Compound, Symmetry, Case, Method, Remark, Result
ordered EuS0.5Te0.5, "P4/mmm, No. 123", -, DFT-PBEsol, -, net moment 3.49 μB per atom
Ti2CN, "Cmmm, No. 65", "+4.5% shear, axes [100] and [010]", DFT-r2SCAN, -, density of states within about 0.4 eV of the Fermi level 0.297 states/eV per atom; energy relative to the unstrained cell 13.57 meV/atom; shear stress 9.838 GPa
TiMo, "Pm-3m, No. 221", -, DFT (LDA), without LO-TO splitting, top optical phonon 253 cm⁻¹
NbReS2Se2, "R3m, No. 160", -, optB88-vdW, -, density of states within about 0.2 eV of the Fermi level 0.686 states/eV per atom
W7Mo, P-4m2, -, PET-MAD-S 1.6 (machine-learned potential), -, energy of formation 0.11 eV per atom
CuGaW2O8, "P2, No. 3", [100] axis strained uniaxially by -1%, DFT-PBE, -, longest distance from O to its first shell of neighbours 2.244 Å; mean transverse strain 0.298 %
CsCaH3 (cesium calcium hydride), "Pm-3m, No. 221", -, DFT (LDA), -, volume 17.8 Å³ per atom
ordered GeS0.2Se0.4Te0.4, "Cm, No. 8", -, DFT-PBEsol, -, energy of formation -0.18 eV per atom